Calculated properties

Calculations on an antipolar o-HfO₂ (100) film (Pbca, freestanding, 6 cation layers thick) (indexed in a 10.0 × 5.2 × 5.0 Å basis, double-sided HCl adsorption, 1 per side per 26 Å² cell) with one-shot HSE06 on r2SCAN+rVV10 orbitals and geometries (remark: not checked against measurements; the bare film is only metastable) yield a reaction energy per HCl taken up by the bare film (negative if exothermic) of -1.917 eV. With harmonic transition-state theory on r2SCAN+rVV10//rev-vdW-DF2, we obtain for the reaction Mo((CH3)3CN)2Cl2* → Mo((CH3)3CN)2Cl* + Cl* on Mo(110) precovered with 9.1 NH per nm² (1.75 nm² cell) (remark: the same calculation in rev-vdW-DF2 missed its lab check on clean surfaces' barriers; the layer rearranges into a higher form than its reference, and a lower one may exist; the layer has a lower arrangement that the search missed; the barrier may be far too high, as the path may not begin at the reactant's lowest pose; no saddle was found on the path; may be too fast, as any rise to the separated fragments isn't counted) a log10(k_f/s⁻¹) at 200 °C of 9.1, a log10(k_f/s⁻¹) at 300 °C of 10.0 and a log10(k_f/s⁻¹) at 400 °C of 10.6.